SrZrWO₆ (No. 163) by r2SCAN -> highest LO frequency of the IR-active modes 731 cm-1
spinel Hf₃N₄ by r2SCAN -> position of the strongest infrared absorption band 261 cm-1, highest infrared intensity among the vibrational modes 5819 km/mol, total infrared intensity 15351 km/mol, highest LO frequency of the IR-active modes 720 cm-1
LiMgAl3H12 (P21/c) by r2SCAN -> position of the strongest infrared absorption band 654 cm-1, highest infrared intensity among the vibrational modes 1912 km/mol, total infrared intensity 20494 km/mol, highest LO frequency of the IR-active modes 2024 cm-1
Ca₃(BO₃)₂ (No. 167), free holes by HSE06 + spin-orbit coupling -> absolute Seebeck coefficient S(T = 600 K) at doping level N = 1e+18 cm⁻³ 736 μV K⁻¹, absolute Seebeck coefficient S(T = 600 K) at doping level N = 1e+19 cm⁻³ 538 μV K⁻¹, absolute Seebeck coefficient S(T = 600 K) at doping level N = 1e+20 cm⁻³ 341 μV K⁻¹, absolute Seebeck coefficient S(T = 600 K) at doping level N = 1e+21 cm⁻³ 152 μV K⁻¹